Computed values

Compound  Symmetry  Case  Theory  Remark  Result
Ti5C4O  R-3m, #166  substitutional chlorine impurity at the carbon site (site 1 of 2), 1 in 16  r²SCAN+rVV10  -  ΔE_sub 1.2 eV
CaMgAgGa (110)  F-43m, #216  12.2 Å film  HSEsol  doubtful: it includes the strain energy of another functional's geometry  specific surface energy 0.8 J/m2